Calculated properties

| Compound | Symmetry | System | Theory | Remark | Result |
|---|---|---|---|---|---|
| La4BiSbAsTe | P-1, #2 | - | DFT-r2SCAN | - | average bond length from Sb to its 6 closest atoms 3.239 Å |
| YTaIr2Sb2 | Pmn21 | - | SCAN+rVV10 | doubtful: it includes the strain energy of another functional's geometry | E_form -0.92 eV/atom |
| ordered ZnTe0.375Se0.625 | Cm, #8 | - | HSE06+D3 | - | cell volume per atom 25.3 Å^3/atom |
| PdAu2Sn2Sb2 | C2/m, #12 | - | DFT-r2SCAN | - | calculated energy band gap 0.00 eV |
| SnSi4Ge4C | Cm, #8 | - | DFT-PBEsol | - | calculated energy band gap 0.00 eV |
| TlAsSe3(100) surface | P21, #4 | 14.3 Å slab | DFT-HSE06 | doubtful: it includes the strain energy of another functional's geometry | surface formation energy 0.25 J/m2 |
| ZrRh3Ge2(10-10) surface | P63/mmc, #194 | 11.0 Å slab | vdW-DF3-opt1 | - | electron work function 4.82 eV |
| Zr2TiCu | P4/mmm, #123 | - | DFT-PBEsol | - | minimum optical phonon frequency ω_min at the Γ point (imaginary modes negative) 115.2 cm^-1 |